Computed values

compound & system & theory & remark & C_Q(¹⁷O) [MHz] \\
\hline
a-InGaZnO₄ (cooling rate 270 K/ps) & O atom (bonded to 2 In and 2 Ga; to 1 In and 2 Ga without the defect; 2.90 Å from the defect) at interstitial H (charge -1; as H on metal; nearest metals Ga at 1.6 Å, Zn at 2.3 Å, Zn at 2.5 Å, In at 3.1 Å and Ga at 3.1 Å) & LAK on r2SCAN geometries & such values missed their lab check; a learned potential made the glass; usually not the lowest form at this charge & 3.66 \\